Computed values

Formula & Symmetry & Case & Method & Remark & Result \\
\hline
SnPtS4 & P-3m1 & - & rev-vdW-DF2 & - & formation energy from the elements -0.5 eV/atom \\
MgLi2GeSe4 & I-42m & - & LDA & doubtful: it includes the strain energy of another functional's geometry & formation energy from the elements -0.9 eV/atom \\
SrAg2S2 & P-3m1 & - & PET-OMAD-S (machine-learned potential) & - & volume 21 Å³ per atom \\
Ru3Ir2Ni2 & R-3m & (10-10)-plane biaxial strain: -1% & MACE-MPA-0 (machine-learned potential) & - & volume 13 Å³ per atom \\
ScMnPt2 & P4/mmm & - & LDA & - & net magnetization 1.0 Bohr magnetons per atom \\
Cd2Mg5S4Se3 & R3m & - & LDA & doubtful: it includes the strain energy of another functional's geometry & formation energy from the elements -1.2 eV/atom \\
Sc6YInAl4N12 & Cm & - & r2SCAN & - & calculated Eg 2.7 eV \\
montroydite (HgO) & Pnma & +1.5% uniaxial strain along [100], other dimensions held & r²SCAN+rVV10 & doubtful & reciprocal of the direction-averaged inverse hole effective mass 1.238 m_e \\
NbMoS4 & R3m & +4.5% [11-20]/[1-100] shear strain & LDA & - & calculated Eg 0.0 eV \\
Al4N2AsSb & P-4m2 & - & r2SCAN & - & volume 17 Å³ per atom \\
KBiSTe & Cm & - & r2SCAN & - & energy relative to the R3m ordering with 33% unlike pairs 77.89 meV per atom \\
CoAu3 & Pm-3m & constrained to the CoPt3 lattice & MN15-L & doubtful & net magnetization 0.5 Bohr magnetons per atom \\
1T-TaTe2 & P-3m1 & - & HSE06+D3(BJ) & - & density of states within about 0.2 eV of the Fermi energy 0.448 states/eV per atom; mean Fermi speed 6.921 10⁵ m/s \\
Nb4RuCo4Ni & P4/mmm & - & PBEsol & doubtful & density of states within about 0.2 eV of the Fermi energy 1.040 states/eV per atom; largest atomic spin magnetic moment 1.275 μB \\
PtCoAl & C2/m & - & LDA & doubtful: it includes the strain energy of another functional's geometry & formation energy from the elements -0.6 eV/atom \\
YSi2 & Fm-3m & - & r²SCAN+SOC & - & density of states within about 0.2 eV of the Fermi energy 0.527 states/eV per atom; mean Fermi speed 7.794 10⁵ m/s; energy relative to the I41/amd phase 797.9 meV per atom \\